tetragonal BaO2 [I4/mmm], +1.5% uniaxial strain along [110]
functional: CHGNet 0.3.0 (machine-learned potential)
energy relative to the unstrained cell: 1.129 meV/atom
uniaxial stress, positive in tension: 1.334 GPa

trigonal Ag2 Mg1 Sr1 Zn2 [P-3m1, No. 164]
functional: HSE06
lowest optical phonon at the zone centre (negative if imaginary): 61.54 cm⁻¹

tetragonal In2 Pb1 Sn1 [I-4m2, No. 119], +2% uniaxial deformation along [010]
functional: PBEsol
lowest optical phonon at the zone centre (negative if imaginary): 59.03 cm⁻¹

MgTiIrIn [F-43m]
functional: N12
remark: without LO-TO splitting
highest zone-center phonon frequency: 306 cm-1

tetragonal Pd2 Sb1 Si1 Sr1 [I4mm, No. 107]
functional: PBEsol
formation energy: -0.78 eV/atom

monoclinic Ag3 P11 [Cm, No. 8]
functional: r2SCAN
formation energy: -0.06 eV/atom

tetragonal Hf1 Mg1 Pt1 Rh1 [I-4m2, No. 119]
functional: PBEsol
density of states within about 0.2 eV of the Fermi level: 0.323 states/eV per atom
mean Fermi velocity: 6.384 10⁵ m/s
shear modulus (Hill average): 62.53 GPa
Young's modulus (Hill average): 167.4 GPa
elastic constant C11: 228.5 GPa
elastic constant C12: 120.5 GPa

rhombohedral C2 Ge5 Sn1 [R3m, No. 160]
functional: MS-PBEl
remark: doubtful: it includes the strain energy of another functional's geometry
formation energy: 0.53 eV/atom

tetragonal Mo1 Ta2 Zn1 [P4/mmm, No. 123]
functional: WC
remark: doubtful
mean Fermi velocity: 3.860 10⁵ m/s

monoclinic Ag2 B1 Ga1 S2 Se2 [C2, No. 5]
functional: r2SCAN+D3(BJ)
hole mass (harmonic mean over directions): 0.749 m_e
energy of mixing from Ag2GaBS4 and Ag2GaBSe4 in the I-4 structure: 1.190 meV/atom

A15 Nb₃Au
functional: PBEsol
bulk modulus: 202 GPa

MAX-phase Nb₂GaC, biaxial ε∥ = +0.75%, (0001) plane
functional: mBEEF
density of states within about 0.2 eV of the Fermi level: 0.426 states/eV per atom
energy relative to the unstrained cell: 1.588 meV/atom
mean in-plane stress, positive in tension: 2.368 GPa